First-principles data

PBEsol predicts that trigonal copper cadmium tin oxide Cu$_{2}$CdSnO$_{4}$ in P$\bar{3}$m1 ((0001) plane strained biaxially by -0.75%) (remark: doubtful: the average over energy may be far from the value at the Fermi level itself, and can even change the other way) has an electronic DOS in a window of about ±0.2 eV centered on the Fermi energy of 0.428 states/eV per atom.
PBEsol predicts that trigonal CuSbSe$_{2}$ in P3m1 has an electronic DOS in a window of about ±0.2 eV centered on the Fermi energy of 0.500 states/eV per atom and a ⟨v$_{F}$⟩ of 3.990 10⁵ m/s.
PBEsol predicts that orthorhombic nickel indium antimonide Ni$_{2}$InSb in Pmma has an electronic DOS in a window of about ±0.2 eV centered on the Fermi energy of 0.466 states/eV per atom.
PBEsol predicts that tetragonal vanadium niobium oxide VNbO$_{4}$ in P$\bar{4}$m2 (cell parameters taken from AlNbO$_{4}$) has an electronic DOS in a window of about ±0.2 eV centered on the Fermi energy of 0.291 states/eV per atom, a spin polarization near the Fermi level of 85.83 % and a highest spin moment of any atom of 1.693 Bohr magnetons.